Computed values

Calculations on TiFeIrIn [F-43m] with PBEsol (remark: without LO-TO splitting) yield a top zone-centre optical mode of 228 cm-1.
Calculations on WHf3S8 [P-6m2] with r2SCAN+D3(BJ) (remark: without LO-TO splitting) yield a top zone-centre optical mode of 412 cm-1.